Computed values

Q: What does r²SCAN give for tetragonal (P42/nmc) Hf0.5Zr0.5O2 with uncompensated vacancies on 1.56% of the O sites (clamped to the polar phase's (001) plane at 0% biaxial strain, in its own lowest orientation, one quasi-random Hf16Zr16O63 cell) (remark: the same calculation in r2SCAN+rVV10 missed its lab check)?
A: The energy relative to the polar Pca21 film is 57.5 meV per formula unit.

Q: What does HSE06 on r2SCAN+rVV10 geometries give for vacancy-compensated Sc-doped Pca2₁ Hf$_{0.5}$Zr$_{0.5}$O$_2$, Sc on 12.5% of cation sites and vacancies on 3.12% of O sites (in-plane cell vectors of the polar phase's (111) plane scaled by -2% biaxial strain, own orientation of lowest energy, one special quasi-random Hf$_{14}$Zr$_{14}$Sc$_4$O$_{62}$ cell) (remark: not checked against measurements; the polar phase is strongly distorted; the best-oriented polar phase is strongly distorted)?
A: The energy relative to the polar Pca21 film is -0.3 meV per formula unit.

Task: estimate the GGA-PBEsol result for titanium-doped HfO$_2$, antipolar orthorhombic phase (Pbca), dopant concentration 6.25% of cation sites (in-plane cell vectors of the polar phase's (001) plane scaled by 0% biaxial strain, own orientation of lowest energy, one special quasi-random Hf$_{30}$Ti$_2$O$_{64}$ cell) (remark: not checked against measurements).
Answer: energy relative to the polar Pca21 film -12.9 meV per formula unit

Q: What does GGA-PBEsol give for tetragonal (P42/nmc) Hf0.5Zr0.5O2 with Ti on 12.5% of the cation sites (clamped to the polar phase's (111) plane at +2% biaxial strain, in its own lowest orientation, one quasi-random Hf14Zr14Ti4O64 cell) (remark: the same calculation in r2SCAN+rVV10 missed its lab check; the tetragonal cell is distorted, and is tetragonal only on average)?
A: The energy relative to the polar Pca21 film is 7.0 meV per formula unit.